{"compound": "2H-aluminum nitride", "system": "aluminum-site ruthenium (Ru_Al), charge -2, spin 3/2, about C3v symmetry, nucleus: Ru with 4 N at 2.16 to 2.21 Å, part of the defect and with the most spin", "method": "HSE06 hybrid DFT", "remark": "transition-metal guests' couplings missed their lab check; the orbital term is left out, and may be large", "¹⁰¹Ru HFC tensor eigenvalue with the smallest absolute value [MHz]": 43.9, "¹⁰¹Ru A-tensor eigenvalue with the second-largest absolute value [MHz]": 52.5, "¹⁰¹Ru HFC principal value A_i (largest in magnitude) [MHz]": 52.5, "A_iso,cp(¹⁰¹Ru) [MHz]": 16.5}